Computed values

Crystal	Case	Theory	Remark	Result
aqueous reaction Ge(OH)3-OH + HF (Ge-O bond cleavage)	3 additional explicit water molecules, 1 M etchant, associative mechanism	PBE0-D3(BJ)/SMD//B3LYP-D4	this method missed its lab check	Gibbs free energy of association of the separated reactants into the reactant complex at 25 °C 11.3 kJ/mol; Gibbs energy ΔG of the 2nd intermediate (addition complex) relative to the infinitely separated reactants at 25 °C 6.6 kJ/mol; ΔG(separated reactants → product complex) at 25 °C 6.9 kJ/mol
silicon oxidation by aqueous H2O2 in the cluster approximation (Si-Si bond of SiH(SiH3)2-SiH3)	+1 explicit H2O, [etchant] = 1 M, multi-step oxidation mechanism	PBE0-D3(BJ)/SMD//B3LYP-D4	this method missed its lab check	Gibbs free energy of association of the separated reactants into the reactant complex at 25 °C 27.7 kJ/mol; Gibbs energy of activation Δ‡G for TS1 measured from the isolated reactants (formation of the Si-O bond, 25 °C) 142.1 kJ/mol; ΔG (separated reactants → intermediate, bond uncleaved, T = 25 °C) 134.1 kJ/mol; TS2 free energy at 25 °C referenced to infinitely separated reactants (Si-O bond making, Si-Si and O-O bond breaking) 132.1 kJ/mol; ΔG(separated reactants → product complex) at 25 °C -432.0 kJ/mol
the aqueous cleavage of the Si-N bond of SiF2-NH in the ring SiF2NH(SiH2NH)3 (a cluster model of silicon nitride) by HF2⁻	3 further explicit waters, etchant at 1 mol/L, associative path	ωB97M-V/C-PCM//B3LYP-D4	this method missed its lab check	Gibbs free energy of association of the separated reactants into the reactant complex at 25 °C 23.3 kJ/mol; Gibbs energy of activation Δ‡G for TS1 measured from the isolated reactants (formation of the Si-F bond, 25 °C) 38.9 kJ/mol; free energy of intermediate 1 (adduct) at 25 °C with respect to the separated reactants 7.4 kJ/mol; TS2 free energy vs. free reactants (2 H transfers, 25 °C) 28.3 kJ/mol; Gibbs energy ΔG of the 2nd intermediate (addition complex) relative to the infinitely separated reactants at 25 °C 7.8 kJ/mol; ΔG(INT3, adduct) vs. separated reactants at 25 °C 5.7 kJ/mol
GeH(GeH3)2-GeH3 + F⁻ + NH4⁺ in water, Ge-Ge bond cleavage (cluster model of germanium)	3 additional explicit water molecules, 1 M preassociated etchant, direct pathway without adduct formation	PBE0-D3(BJ)/SMD//B3LYP-D4	this method missed its lab check	Gibbs free energy of association of the separated reactants into the reactant complex at 25 °C 22.6 kJ/mol; ΔG of the intermediate vs. separated reactants (bond broken, new group bound to the center, 25 °C) 158.6 kJ/mol; free energy of the second transition state (Ge–O bond formation and hydrogen transfer) with respect to the isolated reactants at 25 °C 163.3 kJ/mol; ΔG(separated reactants → product complex) at 25 °C 89.7 kJ/mol
Si–H bond scission by F⁻(aq) in the silicon model cluster Si(SiH3)3–H	6 additional explicit water molecules, 1 M etchant, associative mechanism	PBE0-D3(BJ)/SMD//B3LYP-D4	this method missed its lab check	Gibbs free energy of association of the separated reactants into the reactant complex at 25 °C 30.4 kJ/mol; Gibbs energy of activation Δ‡G for TS1 measured from the isolated reactants (formation of the Si-F bond, 25 °C) 61.9 kJ/mol; G(adduct intermediate) − G(separated reactants) at 25 °C 58.1 kJ/mol; Gibbs free energy ΔG at 25 °C of the second transition state, in which the Si–H bond breaks and hydrogen is transferred, referenced to infinitely separated reactants 112.2 kJ/mol; ΔG(separated reactants → product complex) at 25 °C 15.8 kJ/mol
the aqueous cleavage of the Ti-N bond of Ti(OH)3-NHTi(OH)3 (a cluster model of the oxidised surface of a nitride of Ti) by NH3	3 further explicit waters, etchant at 1 mol/L, a path on which the metal first binds the new group	LC-ωPBE-D3(BJ)/SMD//B3LYP-D4	this method missed its lab check; includes the metal's uptake of water; the metal may hold too few waters; forms with a further bridge, which can be much lower, were left out	Gibbs free energy of association of the separated reactants into the reactant complex at 25 °C -32.4 kJ/mol; Gibbs energy of activation Δ‡G for TS1 measured from the isolated reactants (formation of the Ti-N bond, 25 °C) 2.8 kJ/mol; ΔG of the intermediate vs. separated reactants (bond intact, new ligand other than H2O on the metal, 25 °C) -28.4 kJ/mol; ΔG(separated reactants → product complex) at 25 °C -84.3 kJ/mol
the aqueous oxidation of the Ge-Sn bond of GeH2(OH)-SnH3 (a cluster model of GeSn) by H2O2	3 further explicit waters, etchant at 1 mol/L, multistep oxidation	ωB97M-V/C-PCM//B3LYP-D4	this method missed its lab check	Gibbs free energy of association of the separated reactants into the reactant complex at 25 °C 26.0 kJ/mol; relative Gibbs free energy of TS1 (Ge-O bond forming and 2 H transfers, 25 °C, separated reactants set to zero) 105.6 kJ/mol; G(adduct intermediate) − G(separated reactants) at 25 °C 99.3 kJ/mol; relative free energy ΔG of transition state 2 (Sn–O formation with rupture of Ge–Sn and O–O) at 25 °C with the separated reactants taken as zero 130.0 kJ/mol; ΔG(separated reactants → product complex) at 25 °C -335.7 kJ/mol
aq. Br2 oxidation of AlCl2(H2O)-PH2 (Al-P bond, AlP cluster model)	stepwise oxidation mechanism, 3 additional explicit waters, etchant concentration 1 mol/L	PBE0-D3(BJ)/SMD//B3LYP-D4	this method missed its lab check; includes the metal's uptake of water; the metal may hold too few waters	Gibbs free energy of association of the separated reactants into the reactant complex at 25 °C -12.8 kJ/mol; Gibbs energy of the intermediate relative to the separated reactants (with the bond whole and no new group other than water on the metal after the oxidant has split, 25 °C) -245.1 kJ/mol; relative free energy of TS2 at 25 °C (Al-P cleavage, separated reactants taken as zero) -236.5 kJ/mol; ΔG(separated reactants → product complex) at 25 °C -261.4 kJ/mol
titanium silicate model compound SiF3-OTi(OH)3 undergoing neutral Si–O hydrolysis in aqueous medium	3 additional explicit water molecules, pure water, associative mechanism	ωB97M-V/C-PCM//B3LYP-D4	this method missed its lab check; includes the metal's uptake of water; the metal may hold too few waters; forms with a further bridge, which can be much lower, were left out	Gibbs free energy of association of the separated reactants into the reactant complex at 25 °C -9.8 kJ/mol; free energy of TS1 (Si–O formation with H transfer) relative to the isolated reactants at 25 °C 33.2 kJ/mol; free energy of intermediate 1 (adduct) at 25 °C with respect to the separated reactants -9.3 kJ/mol; TS2 free energy referenced to the free reactants (H-transfer step, T = 25 °C) 41.9 kJ/mol; Gibbs energy ΔG of the 2nd intermediate (addition complex) relative to the infinitely separated reactants at 25 °C 21.7 kJ/mol; ΔG(separated reactants → product complex) at 25 °C 0.4 kJ/mol
wet-etch step in which H3PO4 in water breaks the Ge-O bond of the GeO cluster model Ge(OH)-OGeOH	3 additional explicit water molecules, 1 M etchant, associative mechanism	r²SCAN-D4/SMD//B3LYP-D4	this method missed its lab check	Gibbs free energy of association of the separated reactants into the reactant complex at 25 °C 5.5 kJ/mol; free energy of intermediate 1 (adduct) at 25 °C with respect to the separated reactants -28.4 kJ/mol; Gibbs energy ΔG of the 2nd intermediate (addition complex) relative to the infinitely separated reactants at 25 °C -24.8 kJ/mol; ΔG(separated reactants → product complex) at 25 °C -18.6 kJ/mol
Si–Cl bond scission by HF2⁻(aq) in the Si(SiH3)3–Cl cluster representing a halogen-etched Si surface	etchant at 1 mol/L, no additional explicit waters, associative path	PBE0-D3(BJ)/SMD//B3LYP-D4	this method missed its lab check; with so few waters the separated reactants lie too high, so the etchant seems too reactive	Gibbs free energy of association of the separated reactants into the reactant complex at 25 °C 30.8 kJ/mol; G(adduct intermediate) − G(separated reactants) at 25 °C -7.6 kJ/mol; ΔG(separated reactants → product complex) at 25 °C -22.2 kJ/mol
wet-etch step in which HF in water breaks the Si-O bond of the SiO2 cluster model Si(OH)2F-OSi(OH)3	6 additional explicit water molecules, 1 M etchant, associative mechanism	ωB97M-V/SMD//B3LYP-D4	this method missed its lab check	Gibbs free energy of association of the separated reactants into the reactant complex at 25 °C 5.3 kJ/mol; Gibbs energy of activation Δ‡G for TS1 measured from the isolated reactants (formation of the Si-F bond, 25 °C) 29.5 kJ/mol; free energy of intermediate 1 (adduct) at 25 °C with respect to the separated reactants 5.1 kJ/mol; TS2 free energy referenced to the free reactants (H-transfer step, T = 25 °C) 30.9 kJ/mol; Gibbs energy ΔG of the 2nd intermediate (addition complex) relative to the infinitely separated reactants at 25 °C 29.4 kJ/mol; G(TS3, Si-O breaking) − ΣG(isolated reactants) at 25 °C 29.5 kJ/mol
Si–N bond-breaking reaction between H3PO4 and SiF3-NHSiH3 (silicon nitride in the cluster approximation) under aqueous conditions	2 additional explicit water molecules, 1 M etchant, associative mechanism	LC-ωPBE-D3(BJ)/SMD//B3LYP-D4	this method missed its lab check	Gibbs free energy of association of the separated reactants into the reactant complex at 25 °C 27.0 kJ/mol; free energy of intermediate 1 (adduct) at 25 °C with respect to the separated reactants 3.7 kJ/mol; TS2 free energy referenced to the free reactants (H-transfer step, T = 25 °C) 17.1 kJ/mol; Gibbs energy ΔG of the 2nd intermediate (addition complex) relative to the infinitely separated reactants at 25 °C -14.5 kJ/mol; ΔG(separated reactants → product complex) at 25 °C -47.4 kJ/mol
aqueous-phase rupture of the Hf–N linkage in Hf(OH)3-NH2, a molecular model of surface-oxidised hafnium nitride, by H2O2 whose O–O bond stays unbroken	3 additional explicit H₂O, etchant at 1 mol L⁻¹, path starting with binding of the new group at the metal center	ωB97M-V/C-PCM//B3LYP-D4	this method missed its lab check; includes the metal's uptake of water; the metal may hold too few waters	Gibbs free energy of association of the separated reactants into the reactant complex at 25 °C -145.6 kJ/mol; Gibbs energy of activation Δ‡G for TS1 measured from the isolated reactants (formation of the Hf-O bond, 25 °C) -104.8 kJ/mol; ΔG(INT1) at 25 °C relative to separated reactants (scissile bond intact, incoming non-water ligand coordinated to the metal) -127.7 kJ/mol; TS2 free energy vs. free reactants (2 H transfers, 25 °C) -102.0 kJ/mol; ΔG(IM2) relative to isolated reactants (bond unbroken, new metal-bound group other than H₂O, T = 25 °C) -147.1 kJ/mol; free energy of the third transition state (2 hydrogen transfers) relative to the isolated reactants at 25 °C -125.0 kJ/mol
wet-etch step in which aqueous OH⁻ breaks the Ge-O bond of the SiGe oxide model Ge(OH)3-OSiH3	4 additional explicit water molecules, 1 M etchant, associative mechanism	ωB97M-V/C-PCM//B3LYP-D4	this method missed its lab check	Gibbs free energy of association of the separated reactants into the reactant complex at 25 °C -14.9 kJ/mol; Gibbs energy of activation Δ‡G for TS1 measured from the isolated reactants (formation of the Ge-O bond, 25 °C) 4.1 kJ/mol; free energy of intermediate 1 (adduct) at 25 °C with respect to the separated reactants 1.2 kJ/mol; Gibbs energy ΔG of the 2nd intermediate (addition complex) relative to the infinitely separated reactants at 25 °C -34.3 kJ/mol; G(TS3, Ge-O breaking) − ΣG(isolated reactants) at 25 °C -6.2 kJ/mol; ΔG(separated reactants → product complex) at 25 °C -27.0 kJ/mol
reaction of H3O⁺(aq) with the SiGe model cluster Ge(SiH3)3-OH that hydrolyzes the Ge–O bond	3 additional explicit water molecules, 1 M etchant, associative mechanism	LC-ωPBE-D3(BJ)/SMD//B3LYP-D4	this method missed its lab check	Gibbs free energy of association of the separated reactants into the reactant complex at 25 °C 22.1 kJ/mol; free energy of TS1 (Ge–O formation with H transfer) relative to the isolated reactants at 25 °C 36.1 kJ/mol; ΔG(TS2, Ge–O cleavage + H transfer) vs. separated reactants at 25 °C 31.7 kJ/mol; ΔG(separated reactants → product complex) at 25 °C 20.2 kJ/mol
aq. H2SO5 oxidation of GeH(SiH3)2-SiH3 (Ge-Si bond, SiGe cluster model)	3 more explicit waters, c(etchant) = 1 mol/L, etchant preassembled, oxidation in one step	LC-ωPBE-D3(BJ)/SMD//B3LYP-D4	this method missed its lab check	Gibbs free energy of association of the separated reactants into the reactant complex at 25 °C 35.1 kJ/mol; ΔG_TS relative to separated reactants, Ge-O formation, Si-O formation, Ge-Si scission, O-O scission and H transfer, 25 °C 151.2 kJ/mol; ΔG(separated reactants → product complex) at 25 °C -411.6 kJ/mol
H2O2/NH3 oxidation of the Ge-H bond in the SiGe cluster model GeH2(SiH3)-H, in water	3 more explicit waters, c(etchant) = 1 mol/L, etchant preassembled, oxidation in one step	ωB97M-V/C-PCM//B3LYP-D4	this method missed its lab check	Gibbs free energy of association of the separated reactants into the reactant complex at 25 °C 37.5 kJ/mol; ΔG(separated reactants → product complex) at 25 °C -322.8 kJ/mol
the aqueous cleavage of the Sc-N bond of ScF2(H2O)-NHSc(OH)2(H2O) (a cluster model of ScN) by water	3 further explicit waters, in pure water, hydrolysis	LC-ωPBE-D3(BJ)/SMD//B3LYP-D4	this method missed its lab check; includes the metal's uptake of water; the metal may hold too few waters; forms with a further bridge, which can be much lower, were left out	Gibbs free energy of association of the separated reactants into the reactant complex at 25 °C -72.6 kJ/mol; Gibbs energy of the transition state relative to the separated reactants (Sc-N breaking and H transfer, 25 °C) -27.0 kJ/mol; ΔG(separated reactants → product complex) at 25 °C -139.6 kJ/mol
wet-etch step in which H3PO4 in water breaks the Hf-O bond of the HfO2 cluster model Hf(OH)3-OHf(OH)3	4 additional explicit H₂O, etchant at 1 mol L⁻¹, path starting with binding of the new group at the metal center	r²SCAN-D4/SMD//B3LYP-D4	this method missed its lab check; includes the metal's uptake of water; the metal may hold too few waters; forms with a further bridge, which can be much lower, were left out	Gibbs free energy of association of the separated reactants into the reactant complex at 25 °C -144.6 kJ/mol; Gibbs energy of activation Δ‡G for TS1 measured from the isolated reactants (formation of the Hf-O bond, 25 °C) -100.7 kJ/mol; ΔG(INT1) at 25 °C relative to separated reactants (scissile bond intact, incoming non-water ligand coordinated to the metal) -157.5 kJ/mol; ΔG(IM2) relative to isolated reactants (bond unbroken, new metal-bound group other than H₂O, T = 25 °C) -117.8 kJ/mol; G(TS3, Hf-O breaking) − ΣG(isolated reactants) at 25 °C -109.5 kJ/mol; ΔG(separated reactants → product complex) at 25 °C -138.6 kJ/mol
the aqueous oxidation of the Si-H bond of Si(SiH3)2F-H (a cluster model of silicon) by ClO⁻	3 further explicit waters, etchant at 1 mol/L, multistep oxidation	ωB97M-V/SMD//B3LYP-D4	this method missed its lab check	Gibbs free energy of association of the separated reactants into the reactant complex at 25 °C 20.8 kJ/mol; G(adduct intermediate) − G(separated reactants) at 25 °C -4.5 kJ/mol; free-energy barrier height of TS2 vs. free reactants (H–O made, Si–H and O–Cl broken), 25 °C 54.2 kJ/mol; ΔG(separated reactants → product complex) at 25 °C -399.4 kJ/mol
breaking of the germanium–silicon bond of GeH3-SiH3, a cluster mimicking SiGe, by the F⁻ anion with the NH4⁺ cation in water	3 additional explicit water molecules, 1 M preassociated etchant, direct pathway without adduct formation	ωB97M-V/SMD//B3LYP-D4	this method missed its lab check	Gibbs free energy of association of the separated reactants into the reactant complex at 25 °C 30.1 kJ/mol; ΔG_rel of the first intermediate vs. separated reactants, bond broken and new group bonded to the center, 25 °C 157.8 kJ/mol; Gibbs free energy of the second intermediate (bond cleaved, new group on the central atom) relative to the separated reactants at 25 °C 159.1 kJ/mol; ΔG(separated reactants → product complex) at 25 °C 44.5 kJ/mol
the aqueous cleavage of the Sc-O bond of Sc(OH)2(H2O)-OSi(OH)3 (a cluster model of a silicate of Sc) by HCl	3 further explicit waters, etchant at 1 mol/L, its parts already together, a path on which the metal first binds the new group	r²SCAN-D4/SMD//B3LYP-D4	this method missed its lab check; includes the metal's uptake of water; the metal may hold too few waters; forms with a further bridge, which can be much lower, were left out	Gibbs free energy of association of the separated reactants into the reactant complex at 25 °C -94.3 kJ/mol; Gibbs energy of activation Δ‡G for TS1 measured from the isolated reactants (formation of the Sc-Cl bond, 25 °C) -67.4 kJ/mol; ΔG(INT1) at 25 °C relative to separated reactants (scissile bond intact, incoming non-water ligand coordinated to the metal) -86.2 kJ/mol; TS2 free energy vs. free reactants (2 H transfers, 25 °C) -61.4 kJ/mol; ΔG(IM2) relative to isolated reactants (bond unbroken, new metal-bound group other than H₂O, T = 25 °C) -64.5 kJ/mol; G(TS3, Sc-O breaking) − ΣG(isolated reactants) at 25 °C -43.4 kJ/mol
the aqueous oxidation of the Si-H bond of SiH(SiH3)2-H (a cluster model of silicon) by HO2⁻	4 further explicit waters, etchant at 1 mol/L, multistep oxidation	ωB97M-V/SMD//B3LYP-D4	this method missed its lab check	Gibbs free energy of association of the separated reactants into the reactant complex at 25 °C 17.7 kJ/mol; Gibbs energy of activation Δ‡G for TS1 measured from the isolated reactants (formation of the Si-O bond, 25 °C) 32.9 kJ/mol; G(adduct intermediate) − G(separated reactants) at 25 °C 23.5 kJ/mol; relative free energy ΔG of transition state 2 (H–O formation with rupture of Si–H and O–O) at 25 °C with the separated reactants taken as zero 83.3 kJ/mol; ΔG(separated reactants → product complex) at 25 °C -408.0 kJ/mol
the aqueous cleavage of the Si-O bond of SiF3-OSiH3 (a cluster model of SiO2) by H3PO4	no further explicit waters, etchant at 1 mol/L, associative path	r²SCAN-D4/SMD//B3LYP-D4	this method missed its lab check	Gibbs free energy of association of the separated reactants into the reactant complex at 25 °C 21.5 kJ/mol; Gibbs energy of activation Δ‡G for TS1 measured from the isolated reactants (formation of the Si-O bond, 25 °C) 27.8 kJ/mol; free energy of intermediate 1 (adduct) at 25 °C with respect to the separated reactants 20.3 kJ/mol; Gibbs energy ΔG of the 2nd intermediate (addition complex) relative to the infinitely separated reactants at 25 °C 42.2 kJ/mol; G(TS3, Si-O breaking) − ΣG(isolated reactants) at 25 °C 53.5 kJ/mol; ΔG(separated reactants → product complex) at 25 °C 37.2 kJ/mol
cleavage of the Si–O bond in the Ga silicate model cluster SiF3-OGa(OH)2(H2O) by aqueous OH⁻	3 additional explicit water molecules, 1 M etchant, associative mechanism	r²SCAN-D4/SMD//B3LYP-D4	this method missed its lab check; includes the metal's uptake of water; the metal may hold too few waters; forms with a further bridge, which can be much lower, were left out	Gibbs free energy of association of the separated reactants into the reactant complex at 25 °C -69.5 kJ/mol; Gibbs energy of activation Δ‡G for TS1 measured from the isolated reactants (formation of the Si-O bond, 25 °C) -56.1 kJ/mol; free energy of intermediate 1 (adduct) at 25 °C with respect to the separated reactants -63.2 kJ/mol; TS2 free energy referenced to the free reactants (H-transfer step, T = 25 °C) -62.5 kJ/mol; Gibbs energy ΔG of the 2nd intermediate (addition complex) relative to the infinitely separated reactants at 25 °C -76.2 kJ/mol; relative Gibbs energy of the third transition state (hydrogen transfer, 25 °C, separated reactants = 0) -77.8 kJ/mol
Si-O bond breaking by F⁻(aq) in SiO2 modeled as a Si(OH)2F-OSi(OH)3 cluster	4 additional explicit water molecules, 1 M etchant, associative mechanism	ωB97M-V/SMD//B3LYP-D4	this method missed its lab check	Gibbs free energy of association of the separated reactants into the reactant complex at 25 °C -12.9 kJ/mol; Gibbs energy of activation Δ‡G for TS1 measured from the isolated reactants (formation of the Si-F bond, 25 °C) 11.7 kJ/mol; G(adduct intermediate) − G(separated reactants) at 25 °C -15.5 kJ/mol; relative free energy of TS2 at 25 °C (Si-O cleavage, separated reactants taken as zero) 46.7 kJ/mol; ΔG(separated reactants → product complex) at 25 °C -5.1 kJ/mol
Ge-Ge bond scission of the Ge model cluster Ge(GeH3)2(OH)-GeH3 by HF in the presence of H3O⁺ in water	associative mechanism, 3 additional explicit waters, preformed etchant complex at 1 mol/L	ωB97M-V/C-PCM//B3LYP-D4	this method missed its lab check	Gibbs free energy of association of the separated reactants into the reactant complex at 25 °C 26.4 kJ/mol; free energy of intermediate 1 (adduct) at 25 °C with respect to the separated reactants 13.5 kJ/mol; Gibbs free energy of TS2 (Ge–Ge bond cleavage) relative to the separated reactants at 25 °C 169.9 kJ/mol; Gibbs free energy of the second intermediate (bond cleaved, new group on the central atom) relative to the separated reactants at 25 °C 163.7 kJ/mol; free energy of the third transition state (2 hydrogen transfers) relative to the isolated reactants at 25 °C 162.5 kJ/mol; ΔG(separated reactants → product complex) at 25 °C 13.0 kJ/mol
the aqueous cleavage of the Si-O bond of Si(OH)-O at a corner of the cube Si8O12, whose other corners bear H (a cluster model of SiO2) by acid hydrolysis with H3O⁺	3 further explicit waters, etchant at 1 mol/L, associative path	LC-ωPBE-D3(BJ)/SMD//B3LYP-D4	this method missed its lab check; probably too high, as the hydronium must stay beside the bond	Gibbs free energy of association of the separated reactants into the reactant complex at 25 °C 36.5 kJ/mol; free energy of TS1 (Si–O formation with H transfer) relative to the isolated reactants at 25 °C 81.7 kJ/mol; free energy of intermediate 1 (adduct) at 25 °C with respect to the separated reactants 81.4 kJ/mol; Gibbs energy ΔG of the 2nd intermediate (addition complex) relative to the infinitely separated reactants at 25 °C 95.0 kJ/mol; G(TS3, Si-O breaking) − ΣG(isolated reactants) at 25 °C 98.2 kJ/mol; ΔG(separated reactants → product complex) at 25 °C 48.4 kJ/mol
acid hydrolysis of the Ti–N bond by aqueous H3O⁺ in the TiF3-NHTi(OH)3 cluster model of an oxidized titanium nitride surface	3 extra explicit H2O, [etchant] = 1 M, hydrolysis pathway	PBE0-D3(BJ)/SMD//B3LYP-D4	this method missed its lab check; includes the metal's uptake of water; the metal may hold too few waters; forms with a further bridge, which can be much lower, were left out	Gibbs free energy of association of the separated reactants into the reactant complex at 25 °C -61.4 kJ/mol; Gibbs energy of the transition state relative to the separated reactants (Ti-N breaking and H transfer, 25 °C) -24.1 kJ/mol; ΔG(separated reactants → product complex) at 25 °C -124.9 kJ/mol
cleavage of the In-O bond of an In(OH)2(H2O)-OZn(OH)(H2O)2 model cluster (oxide of In, Ga, Zn or Sn, e.g. IGZO, ITO) by the anion HF2⁻ in water	3 additional explicit H₂O, etchant at 1 mol L⁻¹, path starting with binding of the new group at the metal center	r²SCAN-D4/SMD//B3LYP-D4	this method missed its lab check; includes the metal's uptake of water; the metal may hold too few waters; forms with a further bridge, which can be much lower, were left out	Gibbs free energy of association of the separated reactants into the reactant complex at 25 °C -38.3 kJ/mol; free energy of the third transition state (2 hydrogen transfers) relative to the isolated reactants at 25 °C -47.0 kJ/mol
Ti-O bond breaking by F⁻(aq) in TiO2 modeled as a Ti(OH)3-OTi(OH)3 cluster	explicit solvation +1 H₂O, etchant 1 mol·L⁻¹, initial binding of the incoming group at the metal	ωB97M-V/SMD//B3LYP-D4	this method missed its lab check; includes the metal's uptake of water; the metal may hold too few waters; with so few waters the separated reactants lie too high, so the etchant seems too reactive; forms with a further bridge, which can be much lower, were left out	Gibbs free energy of association of the separated reactants into the reactant complex at 25 °C -30.6 kJ/mol; Gibbs energy of activation Δ‡G for TS1 measured from the isolated reactants (formation of the Ti-F bond, 25 °C) -13.0 kJ/mol; ΔG of the intermediate vs. separated reactants (bond intact, new ligand other than H2O on the metal, 25 °C) -50.7 kJ/mol; relative free energy of TS2 at 25 °C (Ti-O cleavage, separated reactants taken as zero) -9.0 kJ/mol; ΔG(separated reactants → product complex) at 25 °C -20.9 kJ/mol